Within PBEsol, an anatase cell of 16 TiO2 units with 1 La and 1 V occupying Ti positions (lowest-energy configuration found, relaxed to zero stress, space group P1, parent anatase axes with a ≤ b, single domain at 0 K and constant strain) (remark: the same calculation in r2SCAN+rVV10 missed its lab check; seems to include a switch that may be irreversible; the cell is polar, so this may be a frozen ferroelectric's response) is found to have a secant permittivity along a between ±1 MV/cm of 86.5, a P(1 MV/cm) − P(0) along a in the stiffer sense of 5.09 μC cm⁻², an energy storage density at 1 MV/cm along the a axis, in the stiffer sense of 2.64 J/cm³, a field-induced polarization along a at 1 MV/cm (softer sense) of 10.06 μC cm⁻² and an energy storage density (ESD) at 1 MV/cm in the softer of the ±a directions of 2.81 J/cm³.
Within PBEsol, SrZrO3 perovskite containing 1 zirconium vacancy and 2 oxygen vacancies per 8 formula units (stress-free P1 cell, most stable ordering found, pseudocubic frame with a ≤ b ≤ c, single-domain state at 0 K, strain held fixed) (remark: not checked against measurements; the perovskite cell is partly reconstructed) is found to have an effective dielectric constant along the c axis over a ±1 MV/cm field range of 25.3, a change in c-axis polarization on applying 1 MV/cm along c with the stiffer polarity of 2.15 μC cm⁻², a charged energy density at 1 MV/cm along c, in the less polarisable sense of 1.07 J/cm³, a field-induced polarisation along c at 1 MV/cm, softer sense of 2.16 μC cm⁻² and a c-axis energy storage density (ESD) at 1 MV/cm for the softer polarity of 1.08 J/cm³.
perovskite BaTiO3 with 2 K for Ba and 2 Nb for Ti per 8 formula units (one SQS configuration, stress-free cell, SG Cm, axes ordered a ≤ b ≤ c (pseudocubic), single domain, 0 K, fixed strain) was studied in PBEsol (remark: the same calculation in r2SCAN+rVV10 missed its lab check; the cell is polar, so this may be a frozen ferroelectric's response), where its ΔD/(ε0 ΔE) along b between E = ±1 MV/cm equals 109, its polarization change ΔP along b under a field of 1 MV/cm applied in the stiffer sense equals 8.46 μC cm⁻², its energy-storage density W at E = 1 MV/cm (E ∥ b, stiffer polarity) equals 3.68 J/cm³, its P(1 MV/cm) − P(0) along the softer sense of b equals 10.74 μC cm⁻² and its Wst (1 MV/cm, E ∥ b, softer sense) equals 5.30 J/cm³.
Within r²SCAN+rVV10 with PBEsol's Born charges and ε∞, a perovskite superlattice with BaTiO3 and BaZrO3 layered parallel to the (001) plane (3 and 1 cation planes in turn, stress-free, space group Pmc21, pseudocubic axes a ≤ b, single domain at 0 K and fixed strain) (remark: this method missed its lab check; the cell is polar, so this may be a frozen ferroelectric's response) is found to have an out-of-plane dielectric constant between fields of ±1 MV/cm of 81.0, an induced polarization perpendicular to the layers at E = 1 MV/cm of 7.08 μC cm⁻² and a volumetric energy density on charging to 1 MV cm⁻¹ perpendicular to the layer planes of 3.44 J/cm³.
Within r²SCAN+rVV10 with PBEsol's Born charges and ε∞, TiO2:Ga,Sb (rutile, 1 Ga_Ti + 1 Sb_Ti in 16 f.u.) (most favourable arrangement found, vanishing stress tensor, Fmm2, reference rutile axes a ≤ b, single domain at 0 K, mechanically clamped) (remark: this method missed its lab check; the cell is polar, so this may be a frozen ferroelectric's response; undoped rutile TiO2 comes out much too soft) is found to have a ΔD/(ε0 ΔE) along b between E = ±1 MV/cm of 169, an induced dielectric polarization P_ind (E ∥ b, 1 MV/cm) of 14.87 μC cm⁻² and a Wst (1 MV/cm, E ∥ b) of 6.09 J/cm³.